- Rb2Cs2PI [R-3m]: LDA (remark: without LO-TO splitting) highest-frequency Γ mode without LO–TO splitting 185 cm-1
- Li2MgPb [P63/mmc]: PBEsol (remark: without LO-TO splitting) highest-frequency Γ mode without LO–TO splitting 352 cm-1
- lanthanum hexaboride [Pm-3m, #221], at p = 10 GPa: PBEsol (remark: without LO-TO splitting) highest-frequency Γ mode without LO–TO splitting 1386 cm-1; vs lab value: LaB6 (Pm-3m) at ambient pressure: highest zone-centre phonon = 1258 cm⁻¹ (single crystal, A1g mode, highest of the Raman-active modes, Raman scattering)
- CdO6Pr2Ti [Fm-3m, #225]: PET-OMat-S (machine-learned potential) (remark: without LO-TO splitting) highest-frequency Γ mode without LO–TO splitting 814 cm-1